DFT results

Within transition-state theory on r2SCAN+rVV10, the reaction Si-H* + HfBr4 → Si-HfBr3* + HBr (ligand exchange on a hydrogen-ended surface) on H-saturated Si(100)-(2×1) dimer surface, one H per dimer atom (in-plane supercell area 1.18 nm²) (remark: not checked against measurements; the products lie above the transition state) is found to have a log rate (base 10, s⁻¹ per free site) with the gas at 1 Torr as the initial state, at 100 °C of -16.2, a log rate (base 10, s⁻¹ per free site) with the gas at 1 Torr as the initial state, at 200 °C of -12.5, a log rate (base 10, s⁻¹ per free site) with the gas at 1 Torr as the initial state, at 300 °C of -10.0, a log rate (base 10, s⁻¹ per free site) with the gas at 1 Torr as the initial state, at 400 °C of -8.3, a common logarithm of the rate constant in s⁻¹ for the adsorbed reactant to cross the barrier at 100 °C of -9.2 and a common logarithm of the rate constant in s⁻¹ for the adsorbed reactant to cross the barrier at 200 °C of -4.4.
The reaction O-H* + SiMe3(NEt2) → O-SiMe3* + HNEt2 (first ligand exchange) on α-cristobalite SiO2(101) surface with a single-silanol density of 4.9 nm⁻² (in-plane supercell area 1.63 nm²) was studied in r2SCAN+rVV10 (remark: not checked against measurements), where its adsorption energy before reaction (negative if bound) equals -1.02 eV, its reaction energy ΔE, separated reactants → separated products equals -1.06 eV, its reaction energy excluding product desorption (separated reactants to adsorbed products) equals -1.46 eV and its energy cost of desorbing the gaseous product from the surface equals 0.40 eV.